First-principles data

Crystal & Case & Functional & Remark & Decadic logarithm of the rate per available site in 1/s, from the gas phase over the barrier, at 1 Torr and 200 °C & Decadic logarithm of the rate per available site in 1/s, from the gas phase over the barrier, at 1 Torr and 300 °C & Decadic logarithm of the rate per available site in 1/s, from the gas phase over the barrier, at 1 Torr and 400 °C & log10 of the rate coefficient in s⁻¹ for crossing the barrier out of the adsorbed state at 100 °C & log10 of the rate coefficient in s⁻¹ for crossing the barrier out of the adsorbed state at 200 °C & log10 of the rate coefficient in s⁻¹ for crossing the barrier out of the adsorbed state at 300 °C \\
\hline
dried amorphous SiO2, with strained, exposed Si and 1.4 free OH per nm² & reaction O-H* + HfCl4 → O-HfCl3* + HCl (first ligand exchange), 1.45 nm² cell & transition-state theory on rev-vdW-DF2//r2SCAN+rVV10 & r2SCAN+rVV10 missed its lab check on barriers; a higher saddle may lie on the way; a lower path may exist; one patch of a glass that a learned potential made & 3.5 & 3.0 & 2.7 & 3.8 & 5.7 & 6.9 \\